Simulation summary

[r2SCAN with spin–orbit coupling] Ba₄NiO₆ in R-3c: valence spin splitting = 0.00 meV, valence spin splitting coefficient α = 0.00 eV Å, conduction spin splitting = 0.00 meV, conduction spin splitting coefficient α = 0.00 eV Å
[DFT (r2SCAN)] BaRhCuSb₂ in P4/nmm: interband ε2 (0.5 eV) = 62, interband ε2 (0.75 eV) = 33, interband ε2 (1 eV) = 24, interband ε2 (1.25 eV) = 18, interband ε2 (1.5 eV) = 15, interband ε2 (2 eV) = 10
[r2SCAN+rVV10] La₂FeCo in R3m: mean interband ε2 from 800 to 2500 nm = 31
[DFT (r2SCAN)] La₆PtAg in I4/mmm: plasma frequency = 2.55 eV, rms Fermi velocity = 2.68 ×10⁵ m/s, resistivity times mean free path = 22.4 ×10⁻¹⁶ Ω m², lowest plasma frequency = 1.24 eV, highest plasma frequency = 2.99 eV, resistivity times mean free path along best axis = 16.8 ×10⁻¹⁶ Ω m²
[hybrid DFT (HSE06)] Cs₃NdAc₂Te₆ in C2/m (remark: 4f levels left out): calculated band gap = 2.31 eV
[DFT (r2SCAN)] K2HBO2 in Cmc21: electrons per atom (filled shells, O 2p) = 5.1, band centre from the valence band top (filled shells, O 2p) = -2.03 eV
[r2SCAN with spin–orbit coupling] Ta₅W₄Fe in P4/mmm: orbital moments (spins along c, Fe) = 0.087 μB, orbital moments (spins along a, Fe) = 0.081 μB
[DFT (r2SCAN)] Ni3S in C2: energy of formation = -0.15 eV/atom